Calculated properties

compound; symmetry; functional; hole mass (along a) [m_e]; hole mass (along b) [m_e]; hole mass (along c) [m_e]
orthorhombic MnAlGeO5; Pnnm, no. 58; r2SCAN+U; 2.1; 2.3; 7.6